DFT results

Calculations on germanium replacing aluminum in AlAu4 (R-3m, #166) (1 out of 7) with GGA-PBEsol yield an energy of substitution of 1.0 eV.